LuGaNb2O8 (space group Cm) by DFT-r2SCAN → average volume per atom 13.6 A^3/atom
Y3ScO6 (space group R-3), +2% uniaxial strain along [11-20] by DFT-PBEsol → average volume per atom 14.0 A^3/atom
AgBTeSe (space group I212121) by SevenNet-l3i5 (machine-learned potential) → average volume per atom 21.7 A^3/atom
ZrSn2Se4Te2 (space group P3m1) by r²SCAN+D3(BJ) → average volume per atom 27.9 A^3/atom
Na2LiInBr2Cl4 (space group P1), -1.6% uniaxial strain along [100] by DFT-r2SCAN → average volume per atom 26.4 A^3/atom
W2GaC (space group R3m) by DFT-r2SCAN → average volume per atom 13.1 A^3/atom
Rh2CdIn3 (space group Fmmm) by DFT-HSE06 → average volume per atom 21.0 A^3/atom
RbKBaSrCl6 (space group R3) by DFT (LDA) → average volume per atom 31.2 A^3/atom
BiSbTe2I2 (space group Pm) by PET-OMat-S+D3(BJ) (machine-learned potential) → average volume per atom 36.3 A^3/atom
TiNb3C4 (space group Pm-3m) by SCAN+rVV10 → average volume per atom 10.9 A^3/atom
GaAl3N4 (space group P3m1), at 10 GPa by DFT (LDA) → average volume per atom 10.0 A^3/atom
MgLi2SiTe4 (space group I-42m) by r²SCAN+SOC → average volume per atom 30.4 A^3/atom
VRuF6 (space group R-3) by DFT-HSE06 → average volume per atom 12.9 A^3/atom
VAuAl (space group P63/mmc) by HSE12 (remark: not the ground state) → average volume per atom 16.1 A^3/atom
NiRhCo8 (space group P4/m) by DFT-r2SCAN → average volume per atom 11.2 A^3/atom
Ti4C3 (space group Cmmm) by DFT-PBEsol → average volume per atom 11.2 A^3/atom
HfZrCN (space group R3m) by DFT-r2SCAN → average volume per atom 12.3 A^3/atom
Cu3Pt (space group R-3m) by DFT-r2SCAN → average volume per atom 12.8 A^3/atom
MnAu5 (space group P-62m), at 9 GPa by DFT-HSE06 → average volume per atom 16.4 A^3/atom
Mg4S2SeTe (space group Cm) by MACE-MPA-0 (machine-learned potential) → average volume per atom 26.9 A^3/atom
Ba2AgCuSb2 (space group P-6m2) by MACE-MPA-0 (machine-learned potential) → average volume per atom 30.6 A^3/atom
Cs2RbPF6 (space group Fm-3m) by SOGGA → average volume per atom 19.8 A^3/atom
WMo2Se2Te4 (space group P3m1) by optB88-vdW → average volume per atom 25.8 A^3/atom
MgTiPdIn (space group P4mm) by DFT-PBEsol → average volume per atom 17.8 A^3/atom